Q: What does LC-ωPBE-D3(BJ)/SMD//B3LYP-D4 give for the aqueous cleavage of the Si-Si bond of Si(SiH3)(OH)2-SiH3 (a cluster model of silicon) by HF2⁻ (3 further explicit waters, etchant at 1 mol/L, associative path) (remark: this method missed its lab check)?
A: The Δ‡G at 25 °C (greatest increase from the reactants or any preceding local minimum) is 71.0 kJ/mol and the log10 k (Eyring, per bond, k in s⁻¹, 25 °C, 1 M etchant) is 0.4.

Q: What does LC-ωPBE-D3(BJ)/SMD//B3LYP-D4 give for Si–O bond cleavage in the silicon oxynitride cluster model SiF3-OSi(NH2)3 by HF2⁻ in aqueous solution (1 M etchant plus 3 more explicit water molecules, associative channel, second alternative to the lowest channel identified) (remark: this method missed its lab check; rough, as a constrained structure stands in for a saddle)?
A: The Δ‡G at 25 °C (greatest increase from the reactants or any preceding local minimum) is 62.8 kJ/mol.

Q: What does ωB97M-V/C-PCM//B3LYP-D4 give for Si–Si oxidation by HO2⁻(aq) in silicon modeled as the Si(SiH3)2(OH)-SiH3 cluster (4 extra explicit H2O, [etchant] = 1 M, multistep oxidation pathway) (remark: this method missed its lab check)?
A: The Δ‡G at 25 °C (greatest increase from the reactants or any preceding local minimum) is 35.1 kJ/mol and the log10 k (Eyring, per bond, k in s⁻¹, 25 °C, 1 M etchant) is 6.6.

Q: What does ωB97M-V/SMD//B3LYP-D4 give for the aqueous-phase hydrolysis of the Ge-O linkage by water in the Ge(OH)F2-OGe(OH)3 cluster representing GeO2 (associative mechanism in pure water, 3 extra explicit H2O, alternative to the lowest-energy path found) (remark: this method missed its lab check)?
A: The Δ‡G at 25 °C (greatest increase from the reactants or any preceding local minimum) is 32.1 kJ/mol.

Task: estimate the LC-ωPBE-D3(BJ)/SMD//B3LYP-D4 result for the aqueous cleavage of the Si-H bond of SiH-H on an edge of a ten-atom cage cut from silicon and capped with H, as on a (100) face (a cluster model of silicon) by water (pure water, 3 explicit water molecules added, direct reaction, no adduct formed) (remark: this method missed its lab check).
Answer: Δ‡G at 25 °C (greatest increase from the reactants or any preceding local minimum) 134.2 kJ/mol and log10(k_Eyring/s⁻¹) per bond at 25 °C in pure water -10.7

Q: What does ωB97M-V/SMD//B3LYP-D4 give for the Si-N bond-breaking reaction in wet etching of silicon nitride by aqueous H3PO4 plus H3O⁺ (cluster model Si(NH2)2F-NHSiH3) (3 more waters included explicitly, 1 mol dm⁻³ etchant with its components already associated, proceeds associatively) (remark: this method missed its lab check; probably overstates the barrier, as another protonated group would leave first; ωB97M-V's Si-N barriers are far below those from measured etch rates)?
A: The Δ‡G at 25 °C (greatest increase from the reactants or any preceding local minimum) is 45.7 kJ/mol and the decadic logarithm of the Eyring–Polanyi rate per bond in s⁻¹ at 25 °C with the pre-formed etchant complex at 1 mol dm⁻³ is 4.8.

Q: What does DLPNO-CCSD(T)/CBS//B3LYP-D4 plus ωB97M-V/SMD solvation give for the aqueous cleavage of the Si-B bond of Si(OH)3-BH3⁻ (a cluster model of boron-doped silicon) by water (3 further explicit waters, in pure water, an alternative to the lowest path found, direct path with no adduct) (remark: this method missed its lab check)?
A: The Δ‡G at 25 °C (greatest increase from the reactants or any preceding local minimum) is 149.8 kJ/mol.

Task: estimate the ωB97M-V/C-PCM//B3LYP-D4 result for the wet-etch step in which aqueous HF2⁻ breaks the In-O bond of the In2O3 cluster model InF2(H2O)-OIn(OH)2(H2O) (explicit solvation by 3 extra H2O, etchant conc. 1 M, alternate mechanism to the lowest found, via initial addition of the new ligand to the metal) (remark: this method missed its lab check; the metal has fewer neighbors than in many solids, so may react far more easily than its film; the metal may hold too few waters; ωB97M-V's barriers on metals are below measured ones; forms with a further bridge, which can be much lower, were left out).
Answer: Δ‡G at 25 °C (greatest increase from the reactants or any preceding local minimum) 62.4 kJ/mol